triclinic Li16Tl15CuZn16S32 (space group P1, no. 1) by r2SCANh -> heat of formation -0.95 eV atom⁻¹
Na2NiO3 (space group C2/m) by DFT-r2SCAN -> heat of formation -1.38 eV atom⁻¹
triclinic copper zirconium oxide (CuZr15O32) (space group P1, no. 1) by DFT-r2SCAN -> heat of formation -3.47 eV atom⁻¹
CrNi6Sn (space group P-6m2) by DFT-r2SCAN -> heat of formation -0.01 eV atom⁻¹